r2SCAN meta-GGA predicts that BaNi2Sn2 (P4/nmm) has an occupation n_5p per Ba atom of 6.0, a centre of gravity of the occupied Ba 5p states with respect to the Fermi energy of -13.23 eV, an occupation n_3d per Ni atom of 9.0, a centre of gravity of the occupied Ni 3d states with respect to the Fermi energy of -1.54 eV, an occupation n_5s per Sn atom of 1.6 and a centre of gravity of the occupied Sn 5s states with respect to the Fermi energy of -7.39 eV. r2SCAN meta-GGA gives MgIrF6 (P312) an occupation n_5d per Ir atom of 6.4, an iridium 5d band centre (filled states only, valence band top at zero) of -3.22 eV, an occupation n_2p per F atom of 5.6 and a fluorine 2p band centre (filled states only, valence band top at zero) of -4.65 eV. r2SCAN+U gives AgMn3(BO3)4 (R32) an occupation n_2p per O atom of 4.9 and a centre of gravity of the occupied O 2p states with respect to the Fermi energy of -4.56 eV. r2SCAN+U+rVV10 predicts that MoSCl3 (C2/c) has an occupation n_4d per Mo atom of 4.6, an occupation n_3p per S atom of 4.0, a sulfur 3p band centre (filled states only, valence band top at zero) of -3.69 eV, an occupation n_3p per Cl atom of 5.4 and a chlorine 3p band centre (filled states only, valence band top at zero) of -2.36 eV. r2SCAN meta-GGA gives Gd2Bi2O7 (Fd-3m) an occupation n_6p per Bi atom of 1.2, a centre of gravity of the occupied Bi 6p states with respect to the Fermi energy of -5.30 eV, an occupation n_2p per O atom of 4.9 and a centre of gravity of the occupied O 2p states with respect to the Fermi energy of -3.65 eV. r2SCAN meta-GGA gives Y3Pd3Ga8 (Immm) an occupation n_4d per Y atom of 2.0, a centre of gravity of the occupied Y 4d states with respect to the Fermi energy of -2.69 eV, an occupation n_4d per Pd atom of 9.2, a centre of gravity of the occupied Pd 4d states with respect to the Fermi energy of -3.58 eV, an occupation n_4s per Ga atom of 1.0 and a centre of gravity of the occupied Ga 4s states with respect to the Fermi energy of -7.06 eV. r2SCAN meta-GGA predicts that pašavaite (Pd3Pb2Te2) has an occupation n_5s per Te atom of 1.8, a centre of gravity of the occupied Te 5s states with respect to the Fermi energy of -11.66 eV, an occupation n_5p per Te atom of 4.2 and a centre of gravity of the occupied Te 5p states with respect to the Fermi energy of -3.22 eV. r2SCAN+rVV10 gives Ba8SbP3Br4 (R-3m) an occupation n_5p per Ba atom of 6.0, a barium 5p band centre (filled states only, valence band top at zero) of -12.99 eV, an occupation n_5s per Sb atom of 1.8, an antimony 5s band centre (filled states only, valence band top at zero) of -7.19 eV, an occupation n_5p per Sb atom of 5.0 and an antimony 5p band centre (filled states only, valence band top at zero) of -0.36 eV. r2SCAN meta-GGA gives Ni2IrSn4 (R-3m) an occupation n_5p per Sn atom of 2.6 and a centre of gravity of the occupied Sn 5p states with respect to the Fermi energy of -3.66 eV. r2SCAN+rVV10 gives Rb2MgU2Te6 (C2/m) an occupation n_4p per Rb atom of 6.0, a rubidium 4p band centre (filled states only, valence band top at zero) of -11.65 eV, an occupation n_6d per U atom of 2.4, an occupation n_5f per U atom of 2.9, a uranium 5f band centre (filled states only, valence band top at zero) of -0.77 eV and an occupation n_5s per Te atom of 1.7. r2SCAN meta-GGA gives Ba2Pt3CuGe4 (P-4m2) an occupation n_5p per Ba atom of 6.0, a centre of gravity of the occupied Ba 5p states with respect to the Fermi energy of -13.10 eV, an occupation n_5d per Pt atom of 9.0, a centre of gravity of the occupied Pt 5d states with respect to the Fermi energy of -3.52 eV, an occupation n_3d per Cu atom of 9.7 and a centre of gravity of the occupied Cu 3d states with respect to the Fermi energy of -3.05 eV. r2SCAN meta-GGA gives Y2Pd3Pt3 (Pmmm) an occupation n_4d per Y atom of 2.1, a centre of gravity of the occupied Y 4d states with respect to the Fermi energy of -3.04 eV, an occupation n_4d per Pd atom of 9.3, a centre of gravity of the occupied Pd 4d states with respect to the Fermi energy of -2.63 eV, an occupation n_5d per Pt atom of 9.0 and a centre of gravity of the occupied Pt 5d states with respect to the Fermi energy of -2.80 eV. r2SCAN+U+rVV10 gives Cu2ICl3 (Pm) an occupation n_3d per Cu atom of 9.5, a copper 3d band centre (filled states only, valence band top at zero) of -3.87 eV, an occupation n_5p per I atom of 5.2, an iodine 5p band centre (filled states only, valence band top at zero) of -2.39 eV, an occupation n_3p per Cl atom of 5.5 and a chlorine 3p band centre (filled states only, valence band top at zero) of -3.23 eV. r2SCAN+U predicts that Sr5La5CuNi4O20 (P1) has an occupation n_5d per La atom of 1.2, a centre of gravity of the occupied La 5d states with respect to the Fermi energy of -2.99 eV, an occupation n_4f per La atom of 0.2, a centre of gravity of the occupied La 4f states with respect to the Fermi energy of -2.17 eV, an occupation n_3d per Cu atom of 9.0 and a centre of gravity of the occupied Cu 3d states with respect to the Fermi energy of -4.67 eV. r2SCAN+U predicts that Mg6NiO8 (Fm-3m) has an occupation n_3d per Ni atom of 8.0, a nickel 3d band centre (filled states only, valence band top at zero) of -3.13 eV, an occupation n_2p per O atom of 5.4 and an oxygen 2p band centre (filled states only, valence band top at zero) of -1.88 eV. r2SCAN meta-GGA gives Cu6MnTaSe8 (F-43m) an occupation n_3d per Cu atom of 9.7, a copper 3d band centre (filled states only, valence band top at zero) of -2.35 eV, an occupation n_3d per Mn atom of 5.6, a manganese 3d band centre (filled states only, valence band top at zero) of -2.83 eV, an occupation n_5d per Ta atom of 4.0 and an occupation n_4p per Se atom of 4.6.